Computed values

Within r²SCAN+rVV10, Hg3ZrS2Cl6 (P-3m1) is found to have an average net Bader charge per Hg atom of 0.71 e, an average net Bader charge per Zr atom of 2.45 e, an average net Bader charge per S atom of -0.36 e and an average net Bader charge per Cl atom of -0.65 e.
Within DFT-r2SCAN, PbCrO4 (P21/c) is found to have an energy spacing of the two uppermost valence bands of 0.00 eV.
Within DFT-r2SCAN, intermetallic CaMg3Ni (Cmmm) is found to have a formation energy of -0.09 eV per atom.
Sr5YTe6 (C2/m) was studied in r²SCAN+rVV10, where its average net Bader charge per Sr atom equals 1.45 e, its average net Bader charge per Y atom equals 1.81 e and its average net Bader charge per Te atom equals -1.51 e.
Within DFT-HSE06, Ca3FeAlZr2SiO12 (I-42d) is found to have a calculated lowest direct bandgap of 4.46 eV.
Within DFT-r2SCAN, Li6Sr3Ta2O11 (lithium strontium tantalum oxide) (Pmma) is found to have a stiffness matrix element C44 of 45.7 GPa, a stiffness matrix element C55 of 61.6 GPa and a stiffness matrix element C66 of 55.2 GPa.
intermetallic ThFe4Al8 (I4/mmm) was studied in DFT-r2SCAN, where its V/N equals 15.1 A^3/atom.
Within r²SCAN+U+rVV10, LiTl2MnBr6 (lithium thallium manganese bromide) (P2_1/c) is found to have a magnetisation μ0M of 0.17 T.
Within DFT-r2SCAN, Na2TeBr6 (R-3) is found to have a r2SCAN band gap without spin-orbit coupling of 2.78 eV.
Within DFT-r2SCAN, Na3Ca3GaP4 (sodium calcium gallium phosphide) (P6_3mc) is found to have a me* of 0.40 m₀.
Within DFT-r2SCAN, YPt6Al (P4/mmm) is found to have an Y 4d electron count per atom (filled states) of 2.2, a centre of gravity of the occupied Y 4d states with respect to the Fermi energy of -3.36 eV, a Pt 5d electron count per atom (filled states) of 9.0, a centre of gravity of the occupied Pt 5d states with respect to the Fermi energy of -3.32 eV, an Al 3p electron count per atom (filled states) of 2.1 and a centre of gravity of the occupied Al 3p states with respect to the Fermi energy of -5.03 eV.
Within DFT-r2SCAN, intermetallic Sc3Cu9Ga2 (Immm) is found to have an ε″ (interband, 0.5 eV) of 127, an ε″ (interband, 0.75 eV) of 64, an ε″ (interband, 1 eV) of 39, an ε″ (interband, 1.25 eV) of 29, an ε″ (interband, 1.5 eV) of 24 and an ε″ (interband, 2 eV) of 12.
Cs4IO5 (I4) was studied in r²SCAN+rVV10 shifted to the HSE06 gap, where its long-wavelength index of refraction equals 1.83, its optical permittivity ε_opt equals 3.34, its real refractive index (589 nm) equals 1.87, its Δn (long-wavelength limit) equals 0.115, its birefringence at 589 nm equals 0.142 and its direct absorption edge (α = 1 μm⁻¹) equals 3.01 eV.
Within DFT-r2SCAN, ScZrF6 (Fm-3m) is found to have a mean Zr spin magnetic moment including the spin polarization it induces of 1 Bohr magnetons.
Fe5Co3 (P4/mmm) was studied in DFT-r2SCAN, where its Fe–Co nearest-neighbor distance equals 2.45 Å.
Within DFT-r2SCAN, Y8P4Se3 (C2/m) is found to have a V/N of 24.5 A^3/atom.
C21H34O4SSi (P1) was studied in r²SCAN+rVV10 shifted to the HSE06 gap, where its principal refractive index at 589 nm (axis inclined 22° to c) equals 1.60, its principal refractive index at 589 nm (29° from b) equals 1.69 and its refractive index at 589 nm in a direction 48° from the a axis equals 1.73.
Ba2AuTe3 (barium gold telluride) (Cmcm) was studied in r²SCAN+rVV10, where its resistivity × MFP, worst axis equals 132 ×10⁻¹⁶ Ω m².
Within DFT-r2SCAN, intermetallic Hf3Au4 (I4/mmm) is found to have a Hf 5d electron count per atom (filled states) of 3.1, a centre of gravity of the occupied Hf 5d states with respect to the Fermi energy of -2.49 eV, an Au 5d electron count per atom (filled states) of 9.5 and a centre of gravity of the occupied Au 5d states with respect to the Fermi energy of -5.39 eV.
Within r²SCAN+rVV10, In2PaI4Cl2 (C2/m) is found to have a Pa–Cl nearest-neighbor distance of 2.58 Å, a Pa–I nearest-neighbor distance of 3.05 Å and an In–Cl nearest-neighbor distance of 3.30 Å.
Rb3CuBr5 (I422) was studied in r²SCAN+U+rVV10, where its formation energy equals -1.47 eV per atom.
lishizhenite (ZnFe2(SO4)4·14H2O) was studied in r²SCAN+U+rVV10 shifted to the HSE06 gap, where its refractive index at 589 nm in a direction 46° from the a axis equals 1.57, its principal refractive index at 589 nm (49° from b) equals 1.60 and its principal refractive index at 589 nm (48° from b) equals 1.63.
Within r²SCAN+rVV10, PbSe3 (P21/m) is found to have a dNN(Se–Se) of 2.19 Å and a Pb–Se nearest-neighbor distance of 2.86 Å.
Within r²SCAN+rVV10, La8Bi4AsTe3 (R-3m) is found to have a centre of gravity of the occupied Bi 6p states with respect to the Fermi energy of -2.23 eV, an As 4s electron count per atom (filled states) of 1.5, a centre of gravity of the occupied As 4s states with respect to the Fermi energy of -10.51 eV, an As 4p electron count per atom (filled states) of 3.9, a centre of gravity of the occupied As 4p states with respect to the Fermi energy of -2.60 eV and a Te 5s electron count per atom (filled states) of 1.6.